Simulation summary

AlN (P63mc), cleavage on the (10-11) plane, wurtzite structure, cut between atomic planes 0.39 Å apart, with Al outermost on both sides
functional: DFT-r2SCAN
remark: not checked against measurements
peak traction (in rigid separation): 56.4 GPa
opening at the peak traction: 0.6 Å